Compound & Space group & Theory & Result \\
\hline
Ca2CuBi & Immm & r2SCAN & a 5.313 Å; length of lattice vector b 5.316 Å; lattice constant c 7.515 Å; ρ_calc 5.518 g/cm3; mean nearest-neighbour distance 3.253 Å; mean interatomic distance between copper and its 8 nearest neighbouring atoms 3.254 Å \\
Rh5Ni & P4/mmm & PBEsol & a 2.663 Å; lattice constant c 11.01 Å; ρ_calc 12.19 g/cm3; mean nearest-neighbour distance 2.607 Å \\
IrNaS2 & R3m & r2SCAN & a 3.639 Å; lattice constant c 18.98 Å; ρ_calc 6.392 g/cm3; mean nearest-neighbour distance 2.523 Å \\
GaAl2BN4 & Pm & r2SCAN & a 4.243 Å; length of lattice vector b 2.981 Å; lattice constant c 5.968 Å; ρ_calc 4.191 g/cm3; mean nearest-neighbour distance 1.743 Å; angle between the a and c axes of the conventional cell 90.03 degrees \\